Calculated properties

Compound & System & Functional & Remark & Result \\
\hline
elementary step CH$_{3}$CH$_{2}$I* → CH$_{2}$CH$_{2}$I* + H* on PF$_{3}$-covered Rh(111) with 3.0 preadsorbed PF$_{3}$ per nm² & 1.01 nm² cell & optB88-vdW//rev-vdW-DF2 & the same calculation in rev-vdW-DF2 missed its lab check on clean surfaces' barriers; further bonds break past the saddle & activation barrier from the adsorbed reactant 1.02 eV; energy of the transition state less that on the clean surface, both relative to the gas 0.67 eV \\
the reaction CoCp(CO)2* → Co(cyclo[CCHCHCHCH])(CO)2* + H* on Co/Si-terminated CoSi(100) precovered with 6.4 Cl per nm² & 1.56 nm² cell & r2SCAN+rVV10//rev-vdW-DF2 & the same calculation in rev-vdW-DF2 missed its lab check on clean surfaces' barriers; the surface itself rearranges; the energy of spin polarization is rev-vdW-DF2's; the layer rearranges into a higher form than its reference, and a lower one may exist; the slab's lower magnetic state isn't used & activation barrier from the adsorbed reactant 0.77 eV \\